## CaCoF6 (P-1)
r²SCAN+U results
shear modulus: 18 GPa
Young's modulus: 42 GPa

## Sr3As4 (Fdd2)
r2SCAN meta-GGA results
computed band gap: 0.9 eV

## BiMgO3 (R3, #146)
r2SCAN meta-GGA results
energy of formation: -1.8 eV/atom

## Mg5Se4S (I-4)
r2SCAN meta-GGA results
density: 3.05 g/cm³
energy above competing phases: 13 meV/atom
cohesive energy: 3.66 eV/atom